Computed values

When Li4Pb3O8 (space group R-3m) is calculated with r²SCAN, the zz component of the Pb electric-field-gradient tensor in its principal axis system is 18.9 ×10²¹ V/m² and the (V_xx − V_yy)/V_zz at the Pb site is 0.20.
When Na2Ga2GeSe6 (space group Fdd2) is calculated with r2SCAN+rVV10 shifted to the HSE06 gap, the refractive index along the a axis at 589 nm is 2.50, the n (E ∥ b, λ = 589 nm) is 2.49 and the refractive index along the c axis at 589 nm is 2.47.